With ωB97X-D3(BJ), we obtain for the abstraction reaction TaI₅ + CH₃ → TaI₄ + CH₃I in the gas phase a Hirshfeld charge of Ta in the first product of 0.28 e, a C-I distance (new bond, second product) of 2.12 Å, a Mayer bond order of the new C-I bond in the second product of 1.05 and a charge on the carbon centre in the second product by Hirshfeld partitioning of -0.12 e.
With ωB97X-D3(BJ), we obtain for the abstraction reaction TaBr₅ + SiH₃ → TaBr₄ + SiH₃Br in the gas phase a Hirshfeld charge of Ta in the first product of 0.42 e, a Si-Br distance (new bond, second product) of 2.21 Å, a Mayer bond order of the new Si-Br bond in the second product of 1.13 and a charge on the silicon centre in the second product by Hirshfeld partitioning of 0.31 e.